MoOCl₄* dissociation to MoCl₄* + O* on CO/Mo(110) with 10.7 CO species/nm², surface cell area 1.12 nm²
functional: harmonic transition-state theory on r²SCAN+rVV10//rev-vdW-DF2
remark: the same calculation in rev-vdW-DF2 missed its lab check on clean surfaces' barriers; it may split as it lands; a ligand has nearly left the adsorbed molecule; the layer rearranges into a higher form than its reference, and a lower one may exist; only an estimate, as no saddle converged
log10 of the backward rate constant in s⁻¹ (300 °C, per site at unit coverages): -2.0

the reaction Rh(cod)(Cp)* → Rh(Cp)* + cod* on Rh(211), cod: 1,5-cyclooctadiene
functional: harmonic transition-state theory on RPBE//rev-vdW-DF2
remark: an adsorbate's ring lies on the surface, and has nearly left its metal; DFT didn't follow the whole path
log10 of the backward rate constant in s⁻¹ (300 °C, per site at unit coverages): -8.2

HCOOH* dissociation to CHOH* + O* on CH₂CHCH₂/Ru(0001) with 2.9 CH₂CHCH₂ species/nm², surface cell area 1.02 nm²
functional: harmonic transition-state theory on RPBE//rev-vdW-DF2
remark: an adsorbed state may be short-lived
log10 of the backward rate constant in s⁻¹ (300 °C, per site at unit coverages): 4.7

reaction Si3H8* → SiH3SiHSiH3* + H* on Si-terminated tetragonal MoSi2(112) precovered with 3.6 (Cp) per nm², surface cell area 1.65 nm²
functional: harmonic transition-state theory on optB88-vdW//rev-vdW-DF2
remark: the same calculation in rev-vdW-DF2 missed its lab check on clean surfaces' barriers; the layer rearranges into a higher form than its reference, and a lower one may exist; the barrier may be too high, as the path starts above the reactants' lowest state; the search may have missed a lower arrangement of the layer
log10 of the backward rate constant in s⁻¹ (300 °C, per site at unit coverages): 4.2

surface reaction H₂O₂(ads) → 2 OH(ads) on Ir(111) with 1.9 EtCp per nm² coadsorbed, surface cell area 1.61 nm²
functional: harmonic transition-state theory on RPBE//rev-vdW-DF2
log10 of the backward rate constant in s⁻¹ (300 °C, per site at unit coverages): -6.7

SiFI₃* dissociation to SiFI₂* + I* over Si-terminated HfSi(210) (lattice constants b < c < a)
functional: harmonic transition-state theory on optB88-vdW//rev-vdW-DF2
remark: the same calculation in rev-vdW-DF2 missed its lab check on barriers; it probably has a faster way to split; no saddle, as the path falls straight to the products
log10 of the backward rate constant in s⁻¹ (300 °C, per site at unit coverages): 5.1
log10 of the reaction probability per collision from the gas (300 °C): 0.0

surface reaction SiClI₃_ads → SiI₃_ads + Cl_ads on NiSi(010) terminated by both Ni and Si atoms (axis convention b < a < c)
functional: harmonic transition-state theory on RPBE//rev-vdW-DF2
remark: an adsorbate has partly split; it probably has a faster way to split; only an estimate, as no saddle converged; a reactant or product has no intact minimum
log10 of the backward rate constant in s⁻¹ (300 °C, per site at unit coverages): 4.9

reaction C2H2* → 2 CH* on Al-terminated θ-CuAl2(001) precovered with 5.5 N per nm², surface cell area 1.46 nm²
functional: harmonic transition-state theory on RPBE//rev-vdW-DF2
remark: the surface itself rearranges; the barrier may be too high, as the path starts above the reactants' lowest state; the layer rearranges into a higher form than its reference, and a lower one may exist
log10 of the backward rate constant in s⁻¹ (300 °C, per site at unit coverages): -2.9